Computed values

Formula & Space group & Functional & Result \\
\hline
LaMg3Al8 & P3m1 & DFT-r2SCAN & imaginary part of the dielectric constant due to interband transitions at 3 eV 12; imaginary part of the dielectric constant due to interband transitions at 5 eV 3.3 \\
tetragonal RbK2PaF8 & I-4m2, #119 & DFT-r2SCAN & average Bader volume per Rb atom 24.1 Å3; average Bader volume per K atom 19.4 Å3; average Bader volume per Pa atom 14.9 Å3; average Bader volume per F atom 15.8 Å3 \\